Simulation summary

r2SCAN+U gives MnFe6In3GaTiO18 in Pnn2 a maximum atomic magnetic moment μ_max of 4.22 μB, a magnetization of 0.17 T and a FM stabilisation energy against the most favourable competing order of -200 meV per magnetic atom.
r²SCAN gives CuPd2F6 in P-1 a maximum atomic magnetic moment μ_max of 1.34 μB, a magnetization of 0.00 T and a FM stabilisation energy against the most favourable competing order of -89 meV per magnetic atom.
r²SCAN predicts that SrLa in P-3 has a maximum atomic magnetic moment μ_max of 0.18 μB, a magnetization of 0.00 T and a magnitude of the spin polarisation of the Fermi-level density of states of 1 %.
r²SCAN gives VCr3Mn in Cmmm a maximum atomic magnetic moment μ_max of 2.78 μB, a magnetization of 0.02 T and a magnitude of the spin polarisation of the Fermi-level density of states of 21 %.